When the second transition state in the aqueous cleavage of the Si-Si bond of SiH(SiH3)2-SiH3 (a cluster model of silicon) by HF with H3O⁺ (3 further explicit waters, etchant at 1 mol/L, its parts already together, associative path; at this point: Si-Si breaks and H transfer) is calculated with ωB97M-V/SMD//B3LYP-D4, the Wiberg index of the scissile Si–Si bond to the leaving group is 0.14, the intrinsic atomic orbital partial charge on the central silicon atom is 0.67 e and the IAO charge on the leaving Si is -0.12 e. We ran ωB97M-V/SMD//B3LYP-D4 on the first intermediate in the aqueous cleavage of the Si-Si bond of Si(SiH3)(OH)2-SiH3 (a cluster model of silicon) by OH⁻ with N(CH3)4⁺ (3 further explicit waters, etchant at 1 mol/L, its parts already together, associative path; at this point: adduct) and found that its Wiberg index of the scissile Si–Si bond to the leaving group is 0.89, its intrinsic atomic orbital partial charge on the central silicon atom is 1.12 e and its IAO charge on the leaving Si is 0.27 e. We ran ωB97M-V/SMD//B3LYP-D4 on the first intermediate in the aqueous cleavage of the Si-Si bond of Si(OSiH3)3-SiH3 (a cluster model of silicon under its native oxide) by HF2⁻ (3 further explicit waters, etchant at 1 mol/L, associative path; at this point: adduct) and found that its Wiberg index of the scissile Si–Si bond to the leaving group is 0.87, its intrinsic atomic orbital partial charge on the central silicon atom is 1.53 e, its IAO charge on the leaving Si is 0.29 e and its Wiberg index of the Si–F bond just formed is 0.41. We ran ωB97M-V/SMD//B3LYP-D4 on the first intermediate in the aqueous cleavage of the Si-Si bond of Si(SiH3)2(OH)-SiH3 (a cluster model of silicon) by NH2O⁻ (3 further explicit waters, etchant at 1 mol/L, associative path; at this point: adduct) and found that its Wiberg index of the scissile Si–Si bond to the leaving group is 0.93, its intrinsic atomic orbital partial charge on the central silicon atom is 0.72 e and its IAO charge on the leaving Si is 0.30 e. We ran ωB97M-V/SMD//B3LYP-D4 on the second transition state in the aqueous cleavage of the Si-Si bond of SiH3-SiH3 (a cluster model of silicon) by H2F3⁻ (3 further explicit waters, etchant at 1 mol/L, associative path; at this point: Si-Si breaks and 2 H transfers) and found that its Wiberg index of the scissile Si–Si bond to the leaving group is 0.12, its intrinsic atomic orbital partial charge on the central silicon atom is 1.04 e and its IAO charge on the leaving Si is -0.15 e. When the second transition state in the aqueous cleavage of the Si-Si bond of Si(GeH3)2(OH)-SiH3 (a cluster model of SiGe) by HF (3 further explicit waters, etchant at 1 mol/L, associative path; at this point: Si-Si breaks and 2 H transfers) is calculated with ωB97M-V/SMD//B3LYP-D4, the Wiberg index of the scissile Si–Si bond to the leaving group is 0.11, the intrinsic atomic orbital partial charge on the central silicon atom is 1.15 e and the IAO charge on the leaving Si is -0.26 e. We ran ωB97M-V/SMD//B3LYP-D4 on the first transition state in the aqueous cleavage of the Si-Si bond of Si(OH)3-SiH3 (a cluster model of silicon) by HF (4 further explicit waters, etchant at 1 mol/L, associative path; at this point: Si-F forms) and found that its Wiberg index of the scissile Si–Si bond to the leaving group is 0.90, its intrinsic atomic orbital partial charge on the central silicon atom is 1.53 e, its IAO charge on the leaving Si is 0.31 e and its Wiberg bond index of the forming Si–F bond is 0.18. We ran ωB97M-V/SMD//B3LYP-D4 on the intermediate in the aqueous oxidation of the Si-Si bond of SiH2(OH)-Si(OH)3 (a cluster model of silicon) by peracetic acid (3 further explicit waters, etchant at 1 mol/L, multistep oxidation; at this point: with the bond whole) and found that its Wiberg index of the scissile Si–Si bond to the leaving group is 0.78, its intrinsic atomic orbital partial charge on the central silicon atom is 0.72 e and its IAO charge on the leaving Si is 1.51 e. When the intermediate in the aqueous oxidation of the Si-Si bond of Si(OH)3-SiH3 (a cluster model of silicon) by HO2⁻ (4 further explicit waters, etchant at 1 mol/L, multistep oxidation; at this point: adduct) is calculated with ωB97M-V/SMD//B3LYP-D4, the Wiberg index of the scissile Si–Si bond to the leaving group is 0.82, the intrinsic atomic orbital partial charge on the central silicon atom is 1.53 e and the IAO charge on the leaving Si is 0.25 e. When the first transition state in the aqueous oxidation of the Si-Si bond of SiH2(OH)-SiH2CH3 (a cluster model of carbon-doped silicon) by H2O2 (3 further explicit waters, etchant at 1 mol/L, multistep oxidation; at this point: Si-O forms and 2 H transfers) is calculated with ωB97M-V/SMD//B3LYP-D4, the Wiberg index of the scissile Si–Si bond to the leaving group is 0.90, the intrinsic atomic orbital partial charge on the central silicon atom is 0.90 e, the IAO charge on the leaving Si is 0.55 e and the Wiberg bond index of the forming Si–O bond is 0.38. When the second transition state in the aqueous oxidation of the Si-Si bond of Si(SiH3)3-SiH3 (a cluster model of silicon) by H2O2 (3 further explicit waters, etchant at 1 mol/L, multistep oxidation; at this point: Si-O forms, Si-Si breaks, O-O breaks and H transfer) is calculated with ωB97M-V/SMD//B3LYP-D4, the Wiberg index of the scissile Si–Si bond to the leaving group is 0.71, the intrinsic atomic orbital partial charge on the central silicon atom is -0.20 e, the IAO charge on the leaving Si is 0.66 e and the Wiberg bond index of the forming Si–O bond is 0.15. When the first transition state in the aqueous cleavage of the Si-Si bond of Si(SiH3)(CH3)(OH)-SiH3 (a cluster model of silicon with carbon) by OH⁻ (3 further explicit waters, etchant at 1 mol/L, associative path; at this point: Si-O forms and H transfer) is calculated with ωB97M-V/SMD//B3LYP-D4, the Wiberg index of the scissile Si–Si bond to the leaving group is 0.94, the intrinsic atomic orbital partial charge on the central silicon atom is 0.91 e, the IAO charge on the leaving Si is 0.34 e and the Wiberg bond index of the forming Si–O bond is 0.06. We ran ωB97M-V/SMD//B3LYP-D4 on the third transition state in the aqueous cleavage of the Si-Si bond of Si(OSiH3)3-SiH3 (a cluster model of silicon under its native oxide) by HF (3 further explicit waters, etchant at 1 mol/L, associative path; at this point: H transfer) and found that its Wiberg index of the scissile Si–Si bond to the leaving group is 0.03, its intrinsic atomic orbital partial charge on the central silicon atom is 1.99 e and its IAO charge on the leaving Si is -0.32 e. We ran ωB97M-V/SMD//B3LYP-D4 on the first transition state in the aqueous cleavage of the Si-Si bond of SiH-Si across the dimer of a nine-atom cage cut from Si(100) and capped with H (a cluster model of silicon) by HF2⁻ (3 further explicit waters, etchant at 1 mol/L, associative path; at this point: Si-F forms) and found that its Wiberg index of the scissile Si–Si bond to the leaving group is 0.96, its intrinsic atomic orbital partial charge on the central silicon atom is 0.24 e, its IAO charge on the leaving Si is 0.07 e and its Wiberg bond index of the forming Si–F bond is 0.14. When the second transition state in the aqueous cleavage of the Si-Si bond of SiH(OSiH3)(SiH3)-SiH3 (a cluster model of silicon's native oxide) by water (3 further explicit waters, in pure water, associative path; at this point: H transfer) is calculated with ωB97M-V/SMD//B3LYP-D4, the Wiberg index of the scissile Si–Si bond to the leaving group is 0.94, the intrinsic atomic orbital partial charge on the central silicon atom is 0.77 e and the IAO charge on the leaving Si is 0.33 e. When the second transition state in the aqueous cleavage of the Si-Si bond of Si(OH)-Si at a corner of a ten-atom cage cut from silicon and capped with H, as on a (111) face (a cluster model of silicon) by water (3 further explicit waters, in pure water, associative path; at this point: Si-Si breaks) is calculated with ωB97M-V/SMD//B3LYP-D4 (remark: the vibrations don't confirm a saddle), the Wiberg index of the scissile Si–Si bond to the leaving group is 0.04, the intrinsic atomic orbital partial charge on the central silicon atom is 1.06 e and the IAO charge on the leaving Si is -0.32 e. We ran ωB97M-V/SMD//B3LYP-D4 on the first transition state in the aqueous cleavage of the Si-Si bond of Si(SiH3)(OH)F-SiH3 (a cluster model of silicon) by F⁻ (3 further explicit waters, etchant at 1 mol/L, associative path; at this point: Si-F forms) and found that its Wiberg index of the scissile Si–Si bond to the leaving group is 0.92, its intrinsic atomic orbital partial charge on the central silicon atom is 1.15 e, its IAO charge on the leaving Si is 0.32 e and its Wiberg bond index of the forming Si–F bond is 0.20. We ran ωB97M-V/SMD//B3LYP-D4 on the second transition state in the aqueous cleavage of the Si-Si bond of Si(SiH3)(OH)2-SiH3 (a cluster model of silicon) by HF with H3O⁺ (3 further explicit waters, etchant at 1 mol/L, its parts already together, associative path; at this point: Si-Si breaks and 2 H transfers) and found that its Wiberg index of the scissile Si–Si bond to the leaving group is 0.09, its intrinsic atomic orbital partial charge on the central silicon atom is 1.53 e and its IAO charge on the leaving Si is -0.28 e. We ran ωB97M-V/SMD//B3LYP-D4 on the SiH2(OH)–SiH(SiH3)2 molecule in water (reactant, before attack at the bond written as a dash) and found that its Wiberg index of the scissile Si–Si bond to the leaving group is 0.95, its intrinsic atomic orbital partial charge on the central silicon atom is 0.90 e, its IAO charge on the leaving Si is -0.05 e, its E_HOMO is -9.493 eV and its energy of the lowest unoccupied molecular orbital (which may be diffuse) is 0.696 eV. When the intermediate in the aqueous oxidation of the Si-Si bond of SiH2(OH)-Si(OH)3 (a cluster model of silicon) by H2O2 (3 further explicit waters, etchant at 1 mol/L, multistep oxidation; at this point: adduct) is calculated with ωB97M-V/SMD//B3LYP-D4, the Wiberg index of the scissile Si–Si bond to the leaving group is 0.86, the intrinsic atomic orbital partial charge on the central silicon atom is 0.80 e and the IAO charge on the leaving Si is 1.45 e. When the first transition state in the aqueous cleavage of the Si-Si bond of SiH2(OH)-SiF3 (a cluster model of silicon) by OH⁻ (3 further explicit waters, etchant at 1 mol/L, associative path; at this point: Si-O forms and 2 H transfers) is calculated with ωB97M-V/SMD//B3LYP-D4, the Wiberg index of the scissile Si–Si bond to the leaving group is 0.81, the intrinsic atomic orbital partial charge on the central silicon atom is 0.90 e, the IAO charge on the leaving Si is 1.54 e and the Wiberg bond index of the forming Si–O bond is 0.23. We ran ωB97M-V/SMD//B3LYP-D4 on the first transition state in the aqueous oxidation of the Si-Si bond of Si(SiH3)(OH)F-SiH3 (a cluster model of silicon) by H2O2 (3 further explicit waters, etchant at 1 mol/L, multistep oxidation; at this point: Si-O forms and H transfer) and found that its Wiberg index of the scissile Si–Si bond to the leaving group is 0.91, its intrinsic atomic orbital partial charge on the central silicon atom is 1.10 e, its IAO charge on the leaving Si is 0.32 e and its Wiberg bond index of the forming Si–O bond is 0.35. When the first transition state in the aqueous cleavage of the Si-Si bond of Si(OH)F-Si on an edge of a ten-atom cage cut from silicon and capped with H, as on a (100) face (a cluster model of silicon) by F⁻ (3 further explicit waters, etchant at 1 mol/L, associative path; at this point: Si-F forms) is calculated with ωB97M-V/SMD//B3LYP-D4, the Wiberg index of the scissile Si–Si bond to the leaving group is 0.91, the intrinsic atomic orbital partial charge on the central silicon atom is 1.18 e, the IAO charge on the leaving Si is -0.02 e and the Wiberg bond index of the forming Si–F bond is 0.15. We ran ωB97M-V/SMD//B3LYP-D4 on the first transition state in the aqueous cleavage of the Si-Si bond of SiH(OH)-SiH2 in the ring SiH(OH)(SiH2)4 (a cluster model of amorphous silicon) by water (3 further explicit waters, in pure water, direct path with no adduct; at this point: Si-O forms, Si-Si breaks and H transfer) and found that its Wiberg index of the scissile Si–Si bond to the leaving group is 0.32, its intrinsic atomic orbital partial charge on the central silicon atom is 1.10 e, its IAO charge on the leaving Si is -0.26 e and its Wiberg bond index of the forming Si–O bond is 0.61.